Relaxed structures from a DFT study of these cases:
- solid Lu(C5Me5)2(allyl); molecular crystal
- gaseous Lu(C5Me5)2(allyl)

They can include metastable forms, forms that only their symmetry keeps from distorting, and reference structures, such as a clean host or a free molecule. Many lattices were held, and may come from another functional.

The crystal (LuC23H35), relaxed in rev-vdW-DF2 with the lattice free:
{"group": "I-4", "cell": {"a": 22.276, "c": 8.371}, "sites": [["C", "8g", 0.0021, 0.8985, 0.8588], ["C", "8g", 0.0215, 0.6606, 0.58], ["C", "8g", 0.0235, 0.4024, 0.903], ["C", "8g", 0.0288, 0.8632, 0.2272], ["C", "8g", 0.0318, 0.2714, 0.127], ["C", "8g", 0.0346, 0.63, 0.8798], ["C", "8g", 0.0526, 0.2436, 0.8427], ["C", "8g", 0.053, 0.8613, 0.9211], ["C", "8g", 0.053, 0.2327, 0.0074], ["C", "8g", 0.0554, 0.6564, 0.7347], ["C", "8g", 0.065, 0.8458, 0.0834], ["C", "8g", 0.0823, 0.6054, 0.1572], ["C", "8g", 0.0828, 0.6316, 0.9921], ["C", "8g", 0.1026, 0.8416, 0.8264], ["C", "8g", 0.1098, 0.8531, 0.6505], ["C", "8g", 0.1172, 0.672, 0.7549], ["C", "8g", 0.122, 0.8163, 0.0888], ["C", "8g", 0.1343, 0.6564, 0.9147], ["C", "8g", 0.1461, 0.8151, 0.9305], ["C", "8g", 0.152, 0.7954, 0.2394], ["C", "8g", 0.1542, 0.3036, 0.5157], ["C", "8g", 0.1577, 0.6897, 0.6197], ["C", "8g", 0.2005, 0.2092, 0.1159], ["H", "8g", 0.0096, 0.1141, 0.7352], ["H", "8g", 0.0143, 0.9467, 0.8567], ["H", "8g", 0.0166, 0.1216, 0.194], ["H", "8g", 0.0208, 0.4483, 0.8529], ["H", "8g", 0.0214, 0.7065, 0.5293], ["H", "8g", 0.0238, 0.8259, 0.3129], ["H", "8g", 0.0256, 0.3535, 0.5945], ["H", "8g", 0.0323, 0.2561, 0.2511], ["H", "8g", 0.0341, 0.32, 0.1104], ["H", "8g", 0.0347, 0.4077, 0.0304], ["H", "8g", 0.0381, 0.6099, 0.2151], ["H", "8g", 0.0389, 0.1054, 0.9313], ["H", "8g", 0.0418, 0.6312, 0.4885], ["H", "8g", 0.0504, 0.9006, 0.2925], ["H", "8g", 0.0569, 0.4069, 0.345], ["H", "8g", 0.057, 0.2894, 0.797], ["H", "8g", 0.0616, 0.1862, 0.0438], ["H", "8g", 0.0618, 0.3806, 0.8434], ["H", "8g", 0.0675, 0.208, 0.7618], ["H", "8g", 0.0757, 0.83, 0.577], ["H", "8g", 0.0986, 0.1057, 0.3775], ["H", "8g", 0.1072, 0.2902, 0.4924], ["H", "8g", 0.1158, 0.6269, 0.2353], ["H", "8g", 0.1214, 0.7686, 0.3152], ["H", "8g", 0.1487, 0.735, 0.5718], ["H", "8g", 0.1527, 0.6581, 0.5187], ["H", "8g", 0.1542, 0.8385, 0.6078], ["H", "8g", 0.1595, 0.237, 0.1215], ["H", "8g", 0.1663, 0.1672, 0.687], ["H", "8g", 0.1734, 0.2701, 0.5973], ["H", "8g", 0.1779, 0.2999, 0.4003], ["H", "8g", 0.1878, 0.2949, 0.8443], ["H", "8g", 0.1917, 0.7675, 0.2145], ["H", "8g", 0.2115, 0.7779, 0.7662], ["H", "8g", 0.2305, 0.7693, 0.9708], ["Lu", "8g", 0.0553, 0.7438, 0.9346]]}

A free molecule (23 C, 35 H and 1 Lu atoms), relaxed in rev-vdW-DF2:
59
pbc="F F F"
H 2.292 -2.42 1.631
H 1.737 -1.194 2.791
H 3.44 -1.258 2.316
H 2.294 -2.888 -0.516
H 3.368 -2.105 -1.687
H 1.648 -2.284 -2.056
H 2.121 2.8 2.137
H 3.434 1.685 2.557
H 1.771 1.313 3.042
H 1.75 1.577 -3.173
H 1.599 -0.186 -3.309
H 3.202 0.557 -3.19
H 3.452 3.305 -0.456
H 1.759 3.703 -0.124
H 2.258 3.233 -1.76
H -0.444 -2.052 3.017
H -1.179 -0.475 3.379
H -2.187 -1.929 3.318
H 0.407 -3.283 1.286
H -1.049 -4.107 0.709
H 0.197 -3.614 -0.447
H -2.943 0.97 2.533
H -4.304 -0.028 1.99
H -3.845 1.412 1.068
H -0.56 -2.757 -2.344
H -1.314 -1.317 -3.061
H -2.313 -2.703 -2.597
H -3.885 1.114 -1.219
H -4.391 -0.513 -1.701
H -3.057 0.286 -2.554
H -1.4 2.747 1.851
H 0.22 2.995 1.002
H -1.52 2.203 -2.414
H 0.141 2.656 -1.746
H -2.55 2.451 -0.249
C 2.408 -1.371 1.935
C 2.358 -2.067 -1.241
C 2.38 1.735 2.225
C 2.164 0.622 -2.816
C 2.412 3.019 -0.692
C -1.329 -1.425 2.837
C -0.326 -3.306 0.467
C -3.439 0.563 1.638
C -1.439 -2.1 -2.292
C -3.509 0.138 -1.561
C -0.805 2.625 0.943
C -0.874 2.313 -1.541
C -1.461 2.557 -0.293
C 2.164 -0.422 0.797
C 2.126 -0.73 -0.601
C 2.188 0.999 0.932
C 2.113 0.504 -1.32
C 2.183 1.572 -0.375
C -1.573 -1.213 1.37
C -1.055 -2.007 0.3
C -2.515 -0.29 0.822
C -1.625 -1.522 -0.918
C -2.547 -0.479 -0.59
Lu -0.149 0.391 -0.047

A free molecule (23 C, 35 H and 1 Lu atoms), relaxed in rev-vdW-DF2:
59
pbc="F F F"
H -1.397 -2.507 2.362
H 0.113 -1.81 2.987
H 0.048 -3.518 2.528
H -2.277 -3.567 -0.846
H -2.736 -1.875 -1.078
H -2.647 -2.555 0.56
H 3.583 -1.831 0.851
H 2.833 -3.233 1.634
H 2.529 -1.605 2.262
H -1.292 -1.654 -3.032
H -0.404 -3.171 -3.249
H 0.395 -1.622 -3.581
H 2.506 -1.962 -2.918
H 3.179 -3.13 -1.772
H 3.518 -1.403 -1.573
H -0.719 0.297 3.587
H 0.782 1.211 3.32
H -0.681 2.049 3.858
H -2.457 -0.685 2.473
H -3.581 0.667 2.281
H -3.454 -0.557 1.009
H 1.613 3.073 1.993
H 0.342 4.309 1.952
H 1.323 4.006 0.509
H -3.505 0.258 -1.049
H -2.529 1.107 -2.267
H -3.7 2.004 -1.289
H 0.183 3.931 -1.493
H -1.535 4.296 -1.271
H -1.042 3.018 -2.396
H 3.108 1.672 0.694
H 3.157 0.074 -0.227
H 0.959 1.695 -3.032
H 1.783 0.091 -2.632
H 1.924 2.767 -1.1
C -0.305 -2.51 2.244
C -2.162 -2.552 -0.424
C 2.66 -2.184 1.333
C -0.305 -2.127 -2.899
C 2.732 -2.123 -1.854
C -0.314 1.242 3.197
C -2.869 0.019 1.737
C 0.828 3.512 1.359
C -2.955 1.188 -1.252
C -0.814 3.472 -1.42
C 2.701 1.059 -0.112
C 1.454 1.072 -2.285
C 2.105 1.692 -1.211
C 0.111 -2.186 0.838
C -0.708 -2.191 -0.335
C 1.472 -2.075 0.422
C 0.151 -2.07 -1.469
C 1.5 -2.029 -1.004
C -0.721 1.478 1.771
C -1.816 0.865 1.088
C -0.181 2.493 0.923
C -1.904 1.454 -0.212
C -0.909 2.477 -0.302
Lu 0.328 0.185 -0.189
